First-principles data

1. amorphous SiO2 with an orthorhombic Hf0.5Zr0.5O2(100) overlayer, O vacancy with added Cl (charge -1; 0.1 Å into the amorphous SiO2 from the interface; nearest its centre are Cl at 0.0 Å, Hf at 2.5 Å and Zr at 2.5 Å) in a stack: PBEsol on HSE06 geometries (remark: atoms' shifts narrowly missed their lab check; one small model of the interface; the alloy is an ordered stand-in; includes a wider rearrangement of the stack; atoms move off their sites) initial-state contribution to the defect-induced O 1s binding-energy shift ΔEB of an individual atom 3.0 Å from the defect center (algebraically lower of 2 distinct shifts at that distance) -0.30 eV, initial-state O 1s BE shift due to the defect for the atom with the higher of 2 distinct values 3.0 Å from its center -0.23 eV, initial-state contribution to the defect-induced O 1s binding-energy shift ΔEB of an individual atom 3.2 Å from the defect center (algebraically lower of 2 distinct shifts at that distance) -0.38 eV, initial-state O 1s BE shift due to the defect for the atom with the higher of 2 distinct values 3.2 Å from its center -0.14 eV, initial-state contribution to the defect-induced Si 2p binding-energy shift ΔEB of an individual atom 3.3 Å from the defect center (algebraically lower of 2 distinct shifts at that distance) -0.54 eV, initial-state Si 2p BE shift due to the defect for the atom with the higher of 2 distinct values 3.3 Å from its center -0.27 eV
2. a-HfO2-coated a-In2O3, Al on In's site with added H (charge +1; 1.0 Å into the amorphous HfO2 from the interface; nearest its centre are Al at 1.6 Å, H at 1.6 Å and O at 1.6 Å) in a stack: PBEsol on HSE06 geometries (remark: atoms' shifts narrowly missed their lab check; one small model of the interface) O 1s ΔBE due to the defect (initial state, single atom, r = 1.6 Å from the defect centre) -0.13 eV, O 1s ΔBE due to the defect (initial state, single atom, r = 1.7 Å from the defect centre) 0.35 eV, O 1s ΔBE due to the defect (initial state, single atom, r = 1.9 Å from the defect centre) 1.14 eV, O 1s ΔBE due to the defect (initial state, single atom, r = 2.1 Å from the defect centre) -0.34 eV, O 1s ΔBE due to the defect (initial state, single atom, r = 2.2 Å from the defect centre) 0.21 eV, Hf 4f ΔBE due to the defect (initial state, single atom, r = 2.3 Å from the defect centre) 0.06 eV
3. a-Al2O3-coated a-SiO2, O vacancy (charge +2; 4.8 Å into the amorphous SiO2 from the interface; nearest its centre are O at 2.5 Å, O at 2.6 Å and Si at 2.6 Å) in a stack: PBEsol on HSE06 geometries (remark: atoms' shifts narrowly missed their lab check; one small model of the interface; atoms move off their sites) O 1s ΔBE due to the defect (initial state, single atom, r = 2.5 Å from the defect centre) 1.51 eV, O 1s ΔBE due to the defect (initial state, single atom, r = 2.6 Å from the defect centre) 1.65 eV, Si 2p ΔBE due to the defect (initial state, single atom, r = 2.6 Å from the defect centre) 1.79 eV, O 1s ΔBE due to the defect (initial state, single atom, r = 2.8 Å from the defect centre) 0.89 eV, O 1s ΔBE due to the defect (initial state, single atom, r = 2.9 Å from the defect centre) 1.26 eV, O 1s ΔBE due to the defect (initial state, single atom, r = 3.0 Å from the defect centre) 1.54 eV
4. m-HfO2(001) on a-SiO2, interstitial H (charge +1; 1.7 Å into the amorphous SiO2 from the interface; nearest its centre are H at 0.0 Å, O at 1.0 Å and O at 1.8 Å) in a stack: PBEsol on HSE06 geometries (remark: atoms' shifts narrowly missed their lab check; one small model of the interface) initial-state contribution to the defect-induced O 1s binding-energy shift ΔEB of an individual atom 3.2 Å from the defect center (algebraically lower of 2 distinct shifts at that distance) 0.28 eV, initial-state O 1s BE shift due to the defect for the atom with the higher of 2 distinct values 3.2 Å from its center 0.44 eV
5. a-HfO2-coated a-Al2O3, interstitial H (charge +1; 4.9 Å into the amorphous Al2O3 from the interface; nearest its centre are H at 0.0 Å, O at 1.0 Å and O at 1.4 Å) in a stack: PBEsol on HSE06 geometries (remark: atoms' shifts narrowly missed their lab check; one small model of the interface) initial-state O 1s BE shift due to the defect for the atom with the higher of 2 distinct values 2.6 Å from its center 0.73 eV, Al 2p ΔBE due to the defect (initial state, single atom, r = 2.7 Å from the defect centre) 0.43 eV, O 1s ΔBE due to the defect (initial state, single atom, r = 2.8 Å from the defect centre) 0.35 eV, Al 2p ΔBE due to the defect (initial state, single atom, r = 2.8 Å from the defect centre) 0.52 eV, O 1s ΔBE due to the defect (initial state, single atom, r = 3.2 Å from the defect centre) 0.35 eV, initial-state ΔBE(O 1s) due to the defect (single atom, 3rd highest ΔBE of 3 site types 3.3 Å from defect center) 0.04 eV